Calculated properties

PaIBr6 in C2/m by r2SCAN+rVV10 -> band centre from the valence band top (filled shells, Br 4p) -1.70 eV
MgLuKTe3 in Cmcm by r2SCAN+rVV10 -> band centre from the valence band top (filled shells, Te 5s) -10.27 eV, electrons per atom (filled shells, Te 5p) 4.9, band centre from the valence band top (filled shells, Te 5p) -1.80 eV